[DFT-r2SCAN] TaW₂Sn (Ama2, No. 40): mean distance from Ta to its 14 nearest neighbours = 3.003 Å
[DFT-r2SCAN] Ta₂WSn (Ama2, No. 40): mean distance from Ta to its 14 nearest neighbours = 3.038 Å